DFT results

At the MACE-MPA-0 (machine-learned potential) level, Ta4BC [I422] shows a mixing enthalpy with respect to I4/mcm Ta2B and I4/mcm Ta2C of 49.55 meV per atom.